Calculated properties

- AlB5N6 in C2, (100) slab, 11.9 Å slab: DFT (PBEsol) (remark: doubtful: the cell isn't fully relaxed) electron affinity (EA) 4.85 eV
- YScInN3 in P4/nmm, (001) slab, 13.9 Å slab: TASK electron affinity (EA) 1.43 eV
- ordered WS1.5Te0.5 in C2/m, isolated sheet, 2-layer stack: r²SCAN+SOC electron affinity (EA) 3.40 eV
- ZrSe2Cl2 in C2/m, isolated sheet, 1L: HSE12 electron affinity (EA) 3.99 eV
- In3P2As in Pmn21, (100) slab, 6.3 Å slab: r2SCAN meta-GGA electron affinity (EA) 4.46 eV
- Ge2Si5 in C2/m, (100) surface, 15.7 Å film, hydrogen-capped: LAK electron affinity (EA) 3.42 eV
- WTiO4 in P21212, (100) slab, 9.3 Å slab: r2SCAN meta-GGA electron affinity (EA) 5.15 eV
- Na4TlI5 in Immm, (010) surface, 13.2 Å film: r²SCAN+rVV10 electron affinity (EA) 1.95 eV
- Cd5Se4Te in I-4, (100) surface, 19.5 Å film: HSE03 electron affinity (EA) 4.71 eV
- MoO2Cl2 in Cc, isolated sheet, 2-layer stack: DFT-LDA electron affinity (EA) 5.81 eV
- ordered Ba0.8Ca0.2F2 in I4/m, (101) slab, 10.2 Å slab: HSE06 hybrid DFT electron affinity (EA) 0.98 eV
- ordered TlBr0.8I0.2 in C2/m, (100) slab, 6.8 Å slab: r2SCAN meta-GGA electron affinity (EA) 3.03 eV